LDA+SOC gives MnPtCoAl (F-43m, #216) a net magnetic moment of 1.24 μB per atom. GAM gives Fe3NiSi4 (R3, #146) (at 2.5 GPa) a net magnetic moment of 0.28 μB per atom. HLE17 gives alpha-ferric oxide (R-3c, #167) (at 10 GPa) (remark: doubtful: the result may owe much to the strain of another method's geometry) a net magnetic moment of 1.92 μB per atom. In the lab, Fe2O3 (α (hematite), R-3c) at ambient pressure shows a saturation moment per atom of 0.002 μB (in a saturating field, along perpendicular to [111], weak ferromagnetic moment of canted antiferromagnet). r2SCAN+rVV10 gives Rh6NiCu (C2/m, #12) a net magnetic moment of 0.26 μB per atom. hybrid DFT (HSE06) gives CmS2 (P21/m, #11) (+0.8% uniaxial strain along [001]) a net magnetic moment of 0.00 μB per atom. DFT (PBEsol) predicts that CoPd5 (Cmmm, #65) (at 7.5 GPa) has a net magnetic moment of 0.61 μB per atom. v2-sregTM predicts that Fe6CoGe (P4/mmm, #123) has a net magnetic moment of 1.96 μB per atom. WC predicts that UAu2 (Cmcm, #63) has a net magnetic moment of 0.87 μB per atom. DFT (PBEsol) predicts that VCr2CoRh4 (I4/mmm, #139) (at 3 GPa) (remark: doubtful: the k-mesh, or the interpolation on it, may be too coarse) has a net magnetic moment of 0.17 μB per atom. AM05 predicts that Cs2LiRuC6N6 (Fm-3m, #225) has a net magnetic moment of 0.06 μB per atom. DFT (PBEsol) predicts that Fe2Co5Ni5 (C2/m) (-1% biaxial strain in the (010) plane) has a net magnetic moment of 1.36 μB per atom. PBE+U predicts that Eu3Pt4Al4 (Cmcm) has a net magnetic moment of 1.96 μB per atom. r2SCAN-L predicts that Fe5CoNi2 (I4/mmm) has a net magnetic moment of 1.98 μB per atom. BEEF-vdW predicts that Fe6GaAl5 (Cmmm) (spins ferromagnetic) has a net magnetic moment of 0.36 μB per atom. DFT (PBEsol) gives CoPt (P-3m1, #164) (-0.5% biaxial strain in the (0001) plane) a net magnetic moment of 1.03 μB per atom. Measurements on unstrained CoPt (tetragonal, P4/mmm) find a saturation moment per atom of 1.18 μB (low temperature). DFT (r2SCAN) predicts that Fe7Sn (I4/mmm, #139) has a net magnetic moment of 2.22 μB per atom.